Computed values

pristine Cu(111), reaction HfCl4 → HfCl3* + Cl* at a full inhibitor layer of methanesulfonic acid (bound by MeSO3H → CH3SO3* + ½ H2; 5.4 per nm²), cell footprint 1.48 nm², gas pressure set to 10 Pa by transition-state theory on optB88-vdW//r2SCAN+rVV10 (remark: not checked against measurements; an inhibitor lifts off the surface, over an unknown barrier; from a constrained structure, not a true saddle; includes a rearrangement of the surface; the inhibitors move aside, over an unknown barrier; the reference layer relaxed to a lower form; the top may be a constrained point on the way into the layer; with estimated vibrations) -> log10 of the net rate per site in s⁻¹ at 150 °C, for this reaction in the absence of competing ones 4.2, log10 of the net rate per site in s⁻¹ at 250 °C, for this reaction in the absence of competing ones 4.1, log10 of the net rate per site in s⁻¹ at 350 °C, for this reaction in the absence of competing ones 3.7
amorphous HfO2 (6.7 OH/nm²) after dissociative adsorption of MoF6 to MoF5* and F* (one surface O transferred to Mo in the relaxed product), reaction MoOF5* + H2 → MoHF5(OH)*, cell footprint 1.19 nm², gas pressure set to 10 Pa by transition-state theory on r2SCAN+rVV10 (remark: not checked against measurements; one patch of a glass that a learned potential made; the precursor's own reaction is doubtful; the product can fall back, so it assumes a further step that takes 1 s; with estimated vibrations) -> log10 of the net rate per site in s⁻¹ at 150 °C, for this reaction in the absence of competing ones -22.1, log10 of the net rate per site in s⁻¹ at 250 °C, for this reaction in the absence of competing ones -19.8, log10 of the net rate per site in s⁻¹ at 350 °C, for this reaction in the absence of competing ones -18.3, log10 of the net rate per site in s⁻¹ at 450 °C, for this reaction in the absence of competing ones -17.1